First-principles data

With r²SCAN, we obtain for a (11-20)-oriented surface of InGaNAs (No. 156) (film 3.7 angstroms in thickness) an electron affinity of 3.45 eV.
With GGA-PBEsol, we obtain for a (100)-oriented surface of CoNbO4 (No. 12) (film 17.3 angstroms in thickness) (remark: doubtful: the cells may differ in a second way, such as a distortion that only some of them made, so their differences needn't come from the stated change) an electron affinity of 7.80 eV.
With GGA-PBEsol, we obtain for a freestanding sheet of TiS3 an electron affinity of 5.17 eV.
Calculations on a (010)-oriented surface of InAl2AsBi2 (No. 8) (film 4.5 angstroms in thickness) with GGA-PBE yield an electron affinity of 3.59 eV.
Calculations on the (100) surface of Au4N3F3 (C2) (13.4 Å film) with r²SCAN yield an electron affinity of 5.84 eV.
Calculations on the (11-20) surface of Sc3InN4 (R-3m) (6.4 Å film) with WC yield an electron affinity of 2.80 eV.
Calculations on a sheet of SiP with LDA yield an electron affinity of 4.29 eV.
With LDA, we obtain for a freestanding sheet of Bi2Te3 (No. 166) (1 monolayer) an electron affinity of 4.60 eV. Experiment gives Bi2Te3 (R-3m) an electron affinity of 5.2 eV.
Calculations on a (0001)-oriented surface of hexagonal Na3Bi (No. 194) (film 9.6 angstroms in thickness) with HSEsol yield an electron affinity of 2.60 eV.
With GGA-PBEsol, we obtain for the (100) surface of Pb2SnTiO6 (I4/m) (11.4 Å film) an electron affinity of 4.01 eV.
With PBE+D4, we obtain for a sheet of CdCl2 (R-3m) (2 layers) an electron affinity of 4.36 eV.
Calculations on a sheet of Sn2SSe with LDA yield an electron affinity of 3.54 eV.